Simulation summary

LaRhBi (F-43m); r2SCAN+rVV10 (remark: the magnetic order is undecided); maximum local magnetic moment 0.18 μ_B; J_s 0.06 T; magnitude of the spin polarisation of the Fermi-level density of states 29 %; energy of the lowest non-ferromagnetic order relative to the ferromagnetic state 1.2 meV per magnetic atom
CrO3Sr (P4/mmm); r2SCAN+rVV10; maximum local magnetic moment 1.54 μ_B; J_s 0.00 T; energy of the lowest non-ferromagnetic order relative to the ferromagnetic state -85 meV per magnetic atom [experimental value: CrO3Sr (tetragonal perovskite, P4/mmm): ordered moment = 0.8 μB (for Cr, minority tetragonal phase)]
Ru2SnTa (I4/mmm); r2SCAN (remark: the magnetic order is undecided); maximum local magnetic moment 0.58 μ_B; J_s 0.00 T; magnitude of the spin polarisation of the Fermi-level density of states 0.0 %; energy of the lowest non-ferromagnetic order relative to the ferromagnetic state -3 meV per magnetic atom
KGdS4 (P4/nbm); r2SCAN; maximum local magnetic moment 6.99 μ_B; J_s 0.00 T; energy of the lowest non-ferromagnetic order relative to the ferromagnetic state -4 meV per magnetic atom
L12 FeNi3; r2SCAN; maximum local magnetic moment 3.19 μ_B; J_s 1.43 T; magnitude of the spin polarisation of the Fermi-level density of states 58 %; energy of the lowest non-ferromagnetic order relative to the ferromagnetic state 111 meV per magnetic atom [experimental value: ordered moment = 2.99 μB (Cu3Au type, for Fe, ordered state), saturation magnetisation = 1.265 T (Cu3Au (L1_2) type, ordered, 298 K)]
Be4CuV (F-43m); r2SCAN; maximum local magnetic moment 2.01 μ_B; J_s 0.00 T; magnitude of the spin polarisation of the Fermi-level density of states 0.0 %; energy of the lowest non-ferromagnetic order relative to the ferromagnetic state -11 meV per magnetic atom
CaMgP2 (R-3m); r2SCAN (remark: the magnetic order is undecided); maximum local magnetic moment 0.21 μ_B; J_s 0.00 T; magnitude of the spin polarisation of the Fermi-level density of states 0.0 %; energy of the lowest non-ferromagnetic order relative to the ferromagnetic state -3 meV per magnetic atom
Cr3As (Pm-3n); r2SCAN; maximum local magnetic moment 2.31 μ_B; J_s 0.00 T; magnitude of the spin polarisation of the Fermi-level density of states 0.0 %; energy of the lowest non-ferromagnetic order relative to the ferromagnetic state -64 meV per magnetic atom
NO2Ti2 (P-3m1); r2SCAN+rVV10 (remark: the magnetic order is undecided); maximum local magnetic moment 0.18 μ_B; J_s 0.13 T; magnitude of the spin polarisation of the Fermi-level density of states 10 %; energy of the lowest non-ferromagnetic order relative to the ferromagnetic state 0.0 meV per magnetic atom
ThOsSi (P4/nmm); r2SCAN; maximum local magnetic moment 0.05 μ_B; J_s 0.04 T; magnitude of the spin polarisation of the Fermi-level density of states 79 %
Co3NiN (Pm-3m); r2SCAN; maximum local magnetic moment 1.61 μ_B; J_s 1.31 T; magnitude of the spin polarisation of the Fermi-level density of states 81 %; energy of the lowest non-ferromagnetic order relative to the ferromagnetic state 84 meV per magnetic atom
Cr2F15Li9 (Cm); r2SCAN+U (remark: the magnetic order is undecided); maximum local magnetic moment 2.40 μ_B; J_s 0.29 T; energy of the lowest non-ferromagnetic order relative to the ferromagnetic state 0.0 meV per magnetic atom